Computed values

HISS gives O interstitial near the amorphous HfO2/amorphous In3GaZn2O8 interface (d = 1.4 Å from interface 2 (a-HfO2 side), Hf_2O_1 neighbour shell at q = 0, Hf_2Zn_1 at q = -2) (remark: one site in one model; a metastable level in HSE06; the defect moves or rebonds away from this site; not converged with the cell's size; the same calculation in HSE06 missed its lab check) a -1/-2 CTL referenced to the VBM of amorphous In3GaZn2O8 of 1.44 eV.